| Compound | Space group | Method | Result |
|---|---|---|---|
| Ag5 Sr1 Zn7 | Imm2, no. 44 | r²SCAN | nearest neighbours (Zn–Zn) 2.53 Å; nearest neighbours (Ag–Zn) 2.63 Å; nearest neighbours (Ag–Ag) 2.73 Å; nearest neighbours (Sr–Zn) 3.28 Å |
| Li2RhO3 | Fddd | r²SCAN | nearest neighbours (Rh–O) 2.00 Å; nearest neighbours (Li–O) 2.06 Å |
| Ca1 Ge2 Rh2 | P4/nmm, no. 129 | r²SCAN | nearest neighbours (Rh–Ge) 2.46 Å; nearest neighbours (Ca–Rh) 3.21 Å |
| Ba2 Ge1 Rh2 | C2/c, no. 15 | r²SCAN | nearest neighbours (Rh–Ge) 2.50 Å; nearest neighbours (Ba–Rh) 3.22 Å |
| Cs3 La3 S8 U1 | R-3m, no. 166 | r²SCAN+rVV10 | nearest neighbours (U–S) 2.74 Å; nearest neighbours (La–S) 2.89 Å; nearest neighbours (Cs–S) 3.52 Å |
| LaRhSi | Pnma | r²SCAN | nearest neighbours (Rh–Si) 2.42 Å; nearest neighbours (La–Rh) 3.01 Å |
| Co2 Fe1 Ni3 | P2₁/m, no. 11 | r²SCAN | nearest neighbours (Co–Co) 2.44 Å; nearest neighbours (Co–Ni) 2.44 Å; nearest neighbours (Fe–Co) 2.46 Å; nearest neighbours (Ni–Ni) 2.46 Å |
| Ba2 F8 K3 | Cmmm, no. 65 | r²SCAN | nearest neighbours (Ba–F) 2.57 Å; nearest neighbours (K–F) 2.57 Å |
| Cu3 La2 Rh1 Sb4 | P-4m2, no. 115 | r²SCAN | nearest neighbours (Cu–Sb) 2.53 Å; nearest neighbours (Rh–Sb) 2.65 Å; nearest neighbours (La–Rh) 3.34 Å |
| B2 Fe1 Rh5 Sc2 | P4/mbm, no. 127 | r²SCAN | nearest neighbours (Rh–B) 2.18 Å; nearest neighbours (Fe–Rh) 2.60 Å; nearest neighbours (Sc–B) 2.63 Å |
| Cr1 Fe5 Ta6 | Cmmm, no. 65 | r²SCAN | nearest neighbours (Ta–Fe) 2.64 Å; nearest neighbours (Ta–Cr) 2.65 Å |
| Ti3Mn2Rh | P4/mmm | r²SCAN | nearest neighbours (Ti–Mn) 2.55 Å; nearest neighbours (Ti–Rh) 2.67 Å |
| BaAl4Te7 | Pc | r²SCAN+rVV10 | nearest neighbours (Al–Te) 2.57 Å; nearest neighbours (Ba–Te) 3.59 Å |
| K4 O6 Os1 | R-3c, no. 167 | r²SCAN | nearest neighbours (Os–O) 1.86 Å; nearest neighbours (K–O) 2.61 Å |
| Bi2HfS5 | Cmcm | r²SCAN+rVV10 | nearest neighbours (Hf–S) 2.48 Å; nearest neighbours (Bi–S) 2.65 Å |
| Ti8Nb2Ir | C2/m | r²SCAN | nearest neighbours (Ti–Ir) 2.58 Å; nearest neighbours (Ti–Ti) 2.65 Å; nearest neighbours (Ti–Nb) 2.79 Å |
| Ga1 In8 Sn6 | R-3, no. 148 | r²SCAN | nearest neighbours (Ga–Sn) 2.97 Å; nearest neighbours (In–In) 2.99 Å; nearest neighbours (In–Sn) 3.08 Å |
| Ag3 Ba2 S2 Se2 | I4/mmm, no. 139 | r²SCAN+rVV10 | nearest neighbours (Ag–S) 2.40 Å; nearest neighbours (Ag–Se) 2.78 Å; nearest neighbours (Ba–S) 3.17 Å |
| CsNaAg2Cl4 | I222 | r²SCAN+rVV10 | nearest neighbours (Ag–Cl) 2.41 Å; nearest neighbours (Na–Cl) 2.66 Å; nearest neighbours (Cs–Cl) 3.40 Å |
| Ti5Ru4Au | P4/mmm | r²SCAN | nearest neighbours (Ti–Ru) 2.64 Å; nearest neighbours (Ti–Au) 2.85 Å |
| ullmannite-type BiIrSe | - | r²SCAN | nearest neighbours (Ir–Se) 2.57 Å; nearest neighbours (Bi–Ir) 2.70 Å |
| Ce1 Na3 S6 Sc2 | C2/m, no. 12 | r²SCAN | nearest neighbours (Sc–S) 2.62 Å; nearest neighbours (Na–S) 2.79 Å; nearest neighbours (Ce–S) 2.81 Å |
| C11H12Cl2N2OS2 | P-1 | r²SCAN+rVV10 | nearest neighbours (C–H) 1.08 Å; nearest neighbours (C–O) 1.23 Å; nearest neighbours (C–N) 1.29 Å; nearest neighbours (C–C) 1.39 Å; nearest neighbours (C–Cl) 1.72 Å; nearest neighbours (C–S) 1.74 Å |
| Ag2 Al5 Ga5 | C2/m, no. 12 | r²SCAN | nearest neighbours (Ag–Al) 2.60 Å; nearest neighbours (Al–Al) 2.67 Å; nearest neighbours (Ga–Al) 2.68 Å; nearest neighbours (Ag–Ga) 2.72 Å; nearest neighbours (Ga–Ga) 2.74 Å |
| Ag1 Mg4 Pd5 | P4/mmm, no. 123 | r²SCAN | nearest neighbours (Mg–Pd) 2.68 Å; nearest neighbours (Pd–Ag) 2.79 Å |
| Am1 Fr1 Se4 | P4/nbm, no. 125 | r²SCAN+rVV10 | nearest neighbours (Se–Se) 2.39 Å; nearest neighbours (Am–Se) 3.03 Å; nearest neighbours (Fr–Se) 3.75 Å |
| Sn6SeS5 | C2/m | r²SCAN+rVV10 | nearest neighbours (Sn–S) 2.84 Å; nearest neighbours (Sn–Se) 2.95 Å |
| LaPt5Al2 | Immm | r²SCAN | nearest neighbours (Pt–Al) 2.41 Å; nearest neighbours (La–Pt) 3.26 Å |
| Sn1 Y2 Zn2 | P4/mbm, no. 127 | r²SCAN | nearest neighbours (Zn–Zn) 2.46 Å; nearest neighbours (Zn–Sn) 2.82 Å; nearest neighbours (Y–Zn) 3.04 Å |
| Pd1 Sr1 Te1 | I4₁md, no. 109 | r²SCAN+rVV10 | nearest neighbours (Pd–Te) 2.64 Å; nearest neighbours (Sr–Pd) 3.39 Å |
| BaAlSiF | P4/nmm | r²SCAN | nearest neighbours (Al–Si) 2.57 Å; nearest neighbours (Ba–F) 2.63 Å |
| Mn2 Sc2 Zn15 | R-3m, no. 166 | r²SCAN | nearest neighbours (Zn–Zn) 2.51 Å; nearest neighbours (Mn–Mn) 2.53 Å; nearest neighbours (Sc–Zn) 3.09 Å |